DFT results

Formula	System	Method	Remark	Result
gas-phase formation of NbClF4 and SiCl3F from NbF5 and SiCl4 via ligand exchange	-	transition-state theory with Eckart tunneling on PW6B95-D3(BJ)//ωB97X-D3(BJ)	not checked against measurements	log₁₀ of the rate coefficient in cm³ molecule⁻¹ s⁻¹ at 100 °C in the high-pressure limit -22.8; log₁₀ of the rate coefficient in cm³ molecule⁻¹ s⁻¹ at 200 °C in the high-pressure limit -21.1; log₁₀ of the rate coefficient in cm³ molecule⁻¹ s⁻¹ at 300 °C in the high-pressure limit -19.9; log₁₀ of the rate coefficient in cm³ molecule⁻¹ s⁻¹ at 400 °C in the high-pressure limit -19.0
aqueous conversion of [La(C2H4O7P2)(H2O)5]⁻ (distorted dodecahedral, singlet, ligand bound by 3 phosphoryl O, protonated at alcohol O) to [La(C2H4O7P2)(H2O)4]⁻ (pentagonal bipyramidal, singlet, ligand bound by 3 phosphoryl O, protonated at alcohol O)	balanced by liquid water; ligand, in any protonation state: 1-hydroxyethane-1,1-diphosphonate	r²SCAN-D4/SMD//B3LYP-D4 with no outer waters	not checked against measurements	standard Gibbs energy change (ΔG°, 25 °C) -6.4 kJ/mol
Al2O3(0001) (α phase, clean surface)	surface Al atom (bonded to 3 O, and to I of the adsorbate; 0.5 Å above the adsorbate-free surface's top heavy atom) beside reacted TiI4 (split into I3Ti (on Al and O) and I (on Al)), coverage 0.73 per nm²	PBEsol ΔSCF on r²SCAN+rVV10 geometries	its lab check passed, but had no case like this; its calibration, in a metal, may not carry over; other products may be lower	Al 2p3/2 binding energy (referenced to the vacuum level of the adsorbate-free surface, calibrated to one measured line) 77.67 eV
SiO2 in non-crystalline form	reaction Si-O + H2S → Si-SH + H-O of one molecule with one Si-O bond, at one 1.64 Å bond picked for a low transition state, with the attacked Si bonded to 4 O, and the leaving O to 2 Si at an angle of 128° to the bond	transition-state theory on r²SCAN+rVV10	not checked against measurements; a learned potential made the glass; may be several orders of magnitude too high; no tunnelling or back reaction	log10 of the first-order rate constant in s⁻¹ at 25 °C for a molecule adjacent to the bond -10.3; log10 of the number of reactions per bond per second at 25 °C when equilibrated with the gas at 1 bar -12.1
monoclinic hafnium(IV) oxide	H–H defect pair (H_i–H_i), net spin 0 μB at charge 0 and 1 μB at charge -1	DD-r²SCAN	one charge is never the lowest (negative U); the host also self-traps holes; such values missed their lab check	vertical PL energy, valence band hole captured by the defect at q = -1 4.38 eV
aqueous reaction in which water splits the Si-O bond of the Hf-silicate cluster Si(OH)3-OHf(OH)3	3 further explicit waters, in pure water, associative path	ωB97M-V/C-PCM//B3LYP-D4	this method missed its lab check; includes the metal's uptake of water; the metal may hold too few waters; forms with a further bridge, which can be much lower, were left out	Gibbs free energy of the reactant complex relative to the separated reactants at 25 °C -78.8 kJ/mol; G(TS1) − G(separated reactants) for Si–O bond formation with H transfer at 25 °C 1.2 kJ/mol; ΔG(separated reactants → intermediate adduct) at 25 °C -19.2 kJ/mol; ΔG_TS2 relative to the free reactants (Si-O breaking, T = 25 °C) -7.9 kJ/mol; relative free energy of the product complex (PC) at 25 °C, with the sum of the isolated reactants set to zero -39.1 kJ/mol
reactant-complex minimum on the gas-phase potential energy surface for the protolysis RhCl(CO)2 + CH3CH(CH3)OH → Rh(CH3CH(CH3)O)(CO)2 + HCl	singlet	PBE0-D3(BJ)//ωB97X-D3(BJ)	not checked against measurements	enthalpy relative to the separated reactants at 298 K -120.6 kJ/mol
the aqueous oxidation of the Ge-Si bond of Ge(SiH3)F2-SiH3 (a cluster model of SiGe) by H2O2	3 further explicit waters, etchant at 1 mol/L, multistep oxidation	ωB97M-V/C-PCM//B3LYP-D4	this method missed its lab check; a structure keeps a stray imaginary mode	relative free energy of the product complex (PC) at 25 °C, with the sum of the isolated reactants set to zero -434.8 kJ/mol
freestanding Hf0.5Zr0.5O2 membrane with (111) faces and 5 cation layers, derived from the centrosymmetric Pbcn polymorph	indexed on a 4.9 × 5.7 × 5.2 Å cell, Hf and Zr in alternate planes, with 2 H2O taken up on each face per 48 Å² cell	r²SCAN+rVV10	not checked against measurements; sensitive to the arrangement of H; the k-mesh can miss a band edge	IE (higher-E_vac face) 7.63 eV; ionisation energy I measured to the lower of the slab's two vacuum levels 7.45 eV; electron affinity of the surface with the higher vacuum level 2.66 eV; electron affinity (E_vac − E_C), lower-E_vac surface 2.49 eV; calculated bandgap (counting any surface states) 5.0 eV
Hf0.5Zr0.5O2:Y (Pca2₁, 6.25% cation-site substitution, 1.56% of O sites vacant for charge balance)	(111) film at +3% biaxial strain, one quasi-random Hf15Zr15Y2O63 cell, lowest unconstrained path found for polarization reversal in 32 formula units	r²SCAN+rVV10	-	average volume per cation in the transition-state structure 34.70 Å^3; calculated bandgap (at the transition state) 4.1 eV
SiHBr + F⁺ + 2e⁻ channel in the electron ionization of gas-phase SiHFBr	-	PBE0-D3(BJ)//ωB97X-D3(BJ)	not checked against measurements	thermodynamic threshold energy at 0 K 22.53 eV
reaction cyclo[CH(SiH3)CHCHCHCH]* → cyclo[CH(SiH2)CHCHCHCH]* + H* on Si-terminated hexagonal MoSi2(10-11)	-	r²SCAN+rVV10//rev-vdW-DF2	not checked against measurements	reaction energy relative to isolated adsorbed species, without coadsorbate interactions -1.15 eV
Si(110), with one H on each top Si atom	reaction Si-H* + SiHCl3 → Si-SiCl3* + H2, 1.25 nm² cell, gas at 10 Pa	transition-state theory on r²SCAN+rVV10	this method missed its lab check on sticking probabilities; with estimated vibrations	common logarithm of the net per-site reaction rate in s⁻¹ at 150 °C, competition from other reactions ignored -27.3; common logarithm of the net per-site reaction rate in s⁻¹ at 250 °C, competition from other reactions ignored -22.1; common logarithm of the net per-site reaction rate in s⁻¹ at 350 °C, competition from other reactions ignored -18.5; common logarithm of the net per-site reaction rate in s⁻¹ at 450 °C, competition from other reactions ignored -15.9
amorphous In-Ga-O with In:Ga = 3:1	O atom (of those within 4 Å) whose 1s level changes most at interstitial H (charge -1)	LAK on r²SCAN geometries	such values missed their lab check; a learned potential made the glass; some sites aren't minima in HSE06; some sites include a lasting rearrangement of the glass; most sites probably have a lower form	size of the quadrupole coupling C_Q of ¹⁷O (mean over the 4 sites where it's bonded to 4 In) 2.53 MHz
one Ta atom on a free-standing trigonal-prismatic (1H) WS2 monolayer lacking one S atom in the upper face and the S atom directly beneath it	where it lands	r²SCAN+rVV10	this method missed its lab check	distance from the sheet's mid-plane 1.79 Å
pristine Co(0001)	ordered monolayer of the amine C18H39N (R-NH2 → RNH2*, R = octadecyl), 3.81 molecules per nm², 1 per cell	rev-vdW-DF2	this kind of calculation missed its lab check	molecular layer thickness, taken as the vertical distance from the uncoated surface's top atom to the layer's top atom, H not counted 16.2 Å
clean MgO(100)	O atom (bonded to Mo, and to Mg of the surface; O-Mo 1.71 Å, O-surface Mg 2.18 Å) of intact adsorbed MoO2Cl2, coverage 0.71 per nm²	r²SCAN ΔSCF on r²SCAN+rVV10 geometries	its lab check passed, but had no case like this; a bond of the surface opens	initial-state component of the O 1s binding energy shift with respect to the substrate line 2.87 eV
the reaction HfCpN* → HfN* + (Cp)* on Hf/N-terminated HfN(100)	-	r²SCAN+rVV10//rev-vdW-DF2	the same calculation in rev-vdW-DF2 missed its lab check; the program warned about an electronic state; DFT didn't follow the whole path	activation barrier relative to the adsorbed reactant 0.92 eV
tetragonal (P42/nmc) ZrO2 with Gd on 12.5% of the cation sites and compensating vacancies on 3.12% of the O sites	stress-free, one quasi-random Zr28Gd4O62 cell	r²SCAN+rVV10	-	density ρ 6.349 g/cm^3
single Mo atom on unsupported 1H-phase WS2 monolayer with a pore left by removing one W and its full shell of six S	-	HSE06+rVV10 on r²SCAN+rVV10 geometries	not checked against measurements; the empty opening is metastable; assumes that the spin changes freely; leaving the opening costs more	through-sheet diffusion barrier from where the atom lands 0.28 eV
O vacancy with added F near the amorphous SiO2/amorphous InGaZnO4 interface (model 2)	2.3 Å into the amorphous InGaZnO4 from interface 1	r²SCAN	one site in one model; not checked against measurements	dissociation energy for release of a free F atom, defect charge q = +1 in both initial and final states 6.07 eV
reaction 13/3 [Al(CH3)2Cl]2(g) + TiI4(g) → Al3Ti(s) + 13/3 Al(CH3)Cl2(g) + 4/3 AlI3(g) + 13 CH3(g)	-	ωB97M(2) with measured sublimation enthalpies and rev-vdW-DF2's formation energy of the solid	the same calculation in ωB97M-V missed its lab check	ΔH(298 K) of reaction 28.10 eV
O vacancy near the interface of a Hf0.5Zr0.5O2 and SiO2 bilayer on Si(001), Hf0.5Zr0.5O2 outermost	3.7 Å into the amorphous Hf0.5Zr0.5O2 from interface 3, the second interface of SiO2 with Hf0.5Zr0.5O2, at a site bonded to 2 Hf + 1 Zr, Fermi level at the VBM of Si, against O2 molecules	r²SCAN	one site in one model; not checked against measurements	formation energy for a defect charge of 0 6.44 eV
antiperovskite AlSc3C	r2SCAN structure	LAK	-	ρ₀λ product (constant mean free path approximation) 149 ×10⁻¹⁶ Ω m²
bare W(110) surface versus an amorphous Si3N4 surface with 4.3 NH2 per nm² and 4.3 NH per nm²	initial uptake of HfI4 after the inhibitor acetylacetone (enol) (100 Pa; a full layer wherever it stays), precursor at 10 Pa	transition-state theory on rev-vdW-DF2//r²SCAN+rVV10 (no better than guessing on published processes)	this method missed its lab check on sticking probabilities; first steps on ideal surfaces, not a film's selectivity; one patch of a glass that a learned potential made; the slab has a lower form; this approach missed its lab check on selectivity; uptake on Si3N4 may be too high	log10 of the uptake rate ratio of W(110) to Si3N4 at 150 °C -19.8; log10 of the uptake rate ratio of W(110) to Si3N4 at 250 °C -17.7
product complex (PC) for the ligand exchange SiBr4(g) + AlCl3(g) → SiBr3Cl(g) + AlBrCl2(g)	singlet	ωB97X-D3(BJ)	-	entropy with respect to the infinitely separated reactants (298 K, 1 bar) -145.6 J/(mol K); bromine–aluminum interatomic distance for the additional bond joining the reactants 2.62 Å; bond order (Mayer) of the additional Br···Al bonding interaction between the reactants 0.42; sum of Hirshfeld atomic charges Σq over the fragment from reactant 1 0.12 e
reaction of adsorbed MoOCl4 with adsorbed BH2 to form adsorbed MoOCl3 and BH2Cl on Mo(321)	-	optB88-vdW//rev-vdW-DF2	this method puts whole depositions too far uphill	reaction energy relative to isolated adsorbed species, without coadsorbate interactions -0.12 eV
amorphous Si3N4 with 4.3 NH2 and 4.3 NH per nm²	C atom (bonded to 3 H and N; one of 8 alike) of intact adsorbed Mo(NMe2)4, coverage 0.86 per nm²	PBEsol ΔSCF on r²SCAN+rVV10 geometries	not checked against measurements; one small patch, and a learned potential made the glass; the surface is metastable, as it has a lower form; partly dissociated, with a bond stretched by over 18%; a bond of the surface opens	core-level C 1s binding-energy shift (relative to C bonded to 3 H and N in gaseous Mo(NMe2)4) -0.70 eV
non-crystalline InGaZnO4 formed by cooling at 270 kelvin per picosecond	Zn atom (bonded to 4 O at 1.94 to 2.08 Å), defect-free, quenched sample 2	HSE06 on r²SCAN geometries	such values missed their lab check; a learned potential made the glass	⁶⁷Zn quadrupolar coupling constant C_Q -18.3 MHz
R3m InGaZnO4 with 25% of the In atoms replaced by Ce (3.1×10²¹ cm⁻³)	crystal with Ga and Zn in separate layers, periodic array of neutral dopants, at the undoped r2SCAN lattice, no spin-orbit coupling	r²SCAN	not checked against measurements; one dopant per cell can't show mixed charge states; dopant states pin the Fermi level, so the carrier count is an estimate	n/N_D 0.21
C adatom on Si-terminated Mo5Si3(110)	-	optB88-vdW//rev-vdW-DF2	the same calculation in rev-vdW-DF2 missed its lab check	E_f (vs. CH4(g), H2(g)) 2.11 eV
a-In–Ga–Zn–O with cation ratio In:Ga:Zn = 1:4:1	H atom (of a hydroxyl; nearest O at 0.989 and 1.71 Å; its O has Ga at 2.01 Å (which has 5 O), Ga at 2.12 Å (6 O), In at 2.26 Å (5 O)) at interstitial H (charge +1; as a hydroxyl; nearest metals Ga at 2.4 Å, Ga at 2.5 Å, Ga at 2.6 Å, Ga at 2.6 Å and In at 2.7 Å)	LAK on r²SCAN geometries	such values missed their lab check, which had only other elements; a learned potential made the glass	C_Q(²H) 0.216 MHz; EFG asymmetry parameter η 0.07